DFT results

LiAgF₆ [R3̄] | DFT-HSE06 | theoretical smallest direct gap 3.36 eV
Ba3ZnON2 [P4/mmm] | DFT-HSE06 | theoretical smallest direct gap 1.25 eV
Pb₂HgO₂Cl₂ [C2/m] | HSE06+D3 | theoretical smallest direct gap 3.29 eV | theoretical density 8.06 g/cm^3 | energy relative to the most stable decomposition products -52 meV/atom
CsAlH₄ [I4₁/amd] | DFT-HSE06 | theoretical smallest direct gap 5.56 eV